GaSb-I, complex formed by a silicon dopant on an antimony site and a vacancy on the antimony sublattice, charge +2, Cs symmetry; PBEsol at r2SCAN's lattice; mean bond length d_Si–Ga from the defect Si to its 4 nearest Ga atoms (64-atom host supercell, 1×1×1 k-mesh): 2.420 angstrom